{"formula": "solid Y(C14H26NO2)3 (C14H26NO2 has SMILES COCCN=C(C=C([O-])C(C)(C)C)C(C)(C)C)", "case": "molecular crystal, sp. gr. P21/c, Z(primitive) = 4, assumed isotypic with the Er analogue", "xc": "rev-vdW-DF2", "mean Y–O bond distance [angstrom]": 2.317, "mean Y–N bond distance [angstrom]": 2.444, "nearest H–H distance between neighbouring molecules [angstrom]": 2.08, "shortest intermolecular oxygen–hydrogen contact distance [angstrom]": 2.46, "nearest C–C distance between neighbouring molecules [angstrom]": 3.32}